DFT results

Calculations on Mo5Ag2 (space group C2/m) with DFT-r2SCAN yield a ρ of 10.25 g/cc, an average nearest-neighbor distance of 2.612 Å, a unit-cell edge length a of 13.66 Å, a unit cell dimension b of 2.623 Å, a lattice constant c of 6.971 Å and an angle between the a and c axes of the conventional cell of 115.5 °.
Calculations on Ba4SnCl10 (space group I4/m) with PET-MAD-S 1.6 (machine-learned potential) yield a B0 of 34 GPa.